With r²SCAN, we obtain for 2H-Ag a formation enthalpy of 0.00 eV/atom.
Calculations on C24H34CoN2O10 (space group P-1) with r²SCAN+rVV10 yield a formation enthalpy of -0.41 eV/atom.
With r²SCAN, we obtain for hexagonal Pd₄LaCaGe₂ (space group P6̄m2, hexagonal) a formation enthalpy of -0.76 eV/atom.
With r²SCAN, we obtain for monoclinic ordered LiTlSe₀.₅S₁.₅ (space group C2, monoclinic) a formation enthalpy of -0.76 eV/atom.
With r²SCAN, we obtain for ScMn3P2 (space group C2/m) a formation enthalpy of -0.79 eV/atom.
Calculations on GaTi5S8 (space group C2/m) with r²SCAN yield a formation enthalpy of -1.45 eV/atom.
With r²SCAN+rVV10, we obtain for triclinic SbI₅Cl₆ (space group P1̄, triclinic) a formation enthalpy of -0.51 eV/atom.
With r²SCAN+rVV10, we obtain for hexagonal Bi₂In₆Co (space group P6̄2m, hexagonal) a formation enthalpy of 0.07 eV/atom.
Calculations on FrHo5S8 (space group C2/m) with r²SCAN+rVV10 yield a formation enthalpy of -2.35 eV/atom.
Calculations on orthorhombic Rh₄RuCo (space group Pmmm, orthorhombic) with r²SCAN yield a formation enthalpy of 0.05 eV/atom.
With r²SCAN, we obtain for Y4Sc3 (space group I4/mmm) a formation enthalpy of 0.08 eV/atom.
With r²SCAN+rVV10, we obtain for Na2CdSnSe4 (space group I-4) a formation enthalpy of -0.86 eV/atom.
Calculations on orthorhombic PaNiNaSe₃ (space group Cmcm, orthorhombic) with r²SCAN yield a formation enthalpy of -1.29 eV/atom.
Calculations on rhombohedral MgLiSeI (space group R3m, rhombohedral) with r²SCAN+rVV10 yield a formation enthalpy of -1.36 eV/atom.
With r²SCAN, we obtain for Pd7S4 (space group P21212) a formation enthalpy of -0.34 eV/atom.
With r²SCAN+U, we obtain for cubic ScMnSr₂O₆ (space group Fm3̄m, cubic) a formation enthalpy of -2.89 eV/atom.
Calculations on monoclinic La₄PNTe₂ (space group P2/m, monoclinic) with r²SCAN+rVV10 yield a formation enthalpy of -1.73 eV/atom.
With r²SCAN+rVV10, we obtain for trigonal Bi₂Sr₂Ra (space group P3̄m1, trigonal) a formation enthalpy of -1.09 eV/atom.
Calculations on Bi25TiO39 (space group P1) with r²SCAN+U yield a formation enthalpy of -1.44 eV/atom.
Calculations on trigonal CeRb₂As₂O₆ (space group P3̄m1, trigonal) with r²SCAN yield a formation enthalpy of -2.18 eV/atom.
Calculations on L21 GaMnRu₂ with r²SCAN yield a formation enthalpy of -0.34 eV/atom.
Calculations on tetragonal InScLa₂O (space group P4/mmm, tetragonal) with r²SCAN yield a formation enthalpy of -1.54 eV/atom.
With r²SCAN, we obtain for monoclinic GaNi₂Y₂ (space group C2/c, monoclinic) a formation enthalpy of -0.56 eV/atom.
Calculations on monoclinic Sn₂Au₂La₃ (space group C2/m, monoclinic) with r²SCAN yield a formation enthalpy of -0.92 eV/atom.